Task: estimate the DFT-r2SCAN result for monoclinic SrAu$_{11}$Ga in C2/m, No. 12.
Answer: volume 19 Å³/atom

Q: What does r2SCAN+rVV10 give for tetragonal BiSn$_5$Te$_4$ in I4/mmm, No. 139?
A: The unscreened plasma energy of free electrons is 3.36 eV, the least unscreened plasma energy over polarisations is 2.68 eV, the lowest plasmon is 14.70 eV, the plasmonic quality −ε1/ε2 at 633 nm is 0.83, the sunlight absorbed by an opaque piece is 27 % and the daylight through a 10 nm film is 13 %.

Q: What does DFT-HSE06 give for monoclinic C$_7$H$_{15}$NaO$_7$Te in P2$_1$, No. 4?
A: The theoretical band gap is 4.4 eV.

Task: estimate the DFT-HSE06 result for Li2RhF6 in P42/mnm.
Answer: theoretical least direct gap 2.16 eV

Task: estimate the DFT-r2SCAN result for triclinic Ni$_8$ZnP$_2$ in P-1, No. 2.
Answer: permittivity at 633 nm (ε1) -4.5 and permittivity at 633 nm (ε2) 17

Task: estimate the r2SCAN shifted to the HSE06 gap result for tetragonal Ba$_2$PuHfN$_4$ in P4mm, No. 99.
Answer: theoretical onset above band gap 0.20 eV, onset of direct absorption at 10 per μm 1.77 eV and efficiency of an ideal solar cell 0.5 μm thick by direct absorption 26.2 %

Q: What does r2SCAN+rVV10 give for rhombohedral Cs$_2$SrU$_3$Se$_8$ in R3m, No. 160?
A: The theoretical band gap is 0.4 eV.

Task: estimate the r2SCAN+rVV10 result for C24H32FeN8O4 in P-1.
Answer: electron mass (at 5° from c) 2.2 m_e and electron mass (at 6° from a) 4.3 m_e